compound; case; functional; remark; Hf 4f7/2 CLS relative to the substrate component [eV]
pristine (001) facet of m-HfO2; "surface Hf atom (bonded to 4 O, and to O of the adsorbate; 0.7 Å below the adsorbate-free surface's top heavy atom) beside intact adsorbed AlMe2(OiPr), adsorbate coverage of 0.95 per nm²"; PBEsol ΔSCF on r2SCAN+rVV10 geometries; "its lab check passed, but had no case like this; the surface is metastable, as it has a lower form; at best metastable, as a reacted form is lower; a bond of the surface opens; less sure for a transition metal in a compound"; 0.03